Simulation summary

1. tetragonal CuNaC2 (space group P4/mmm, No. 123): HSE06 hybrid DFT ΔE_f 0.29 eV/atom
2. CrPt2 (space group Cmcm): SOGGA (remark: doubtful: it includes the strain energy of another functional's geometry) ΔE_f -0.12 eV/atom
3. triclinic SnSeTe (space group P1, No. 1): rev-vdW-DF2 ΔE_f -0.20 eV/atom
4. monoclinic PbCs2Ge2Te4 (space group C2/m, No. 12): GGA-PBEsol ΔE_f -0.49 eV/atom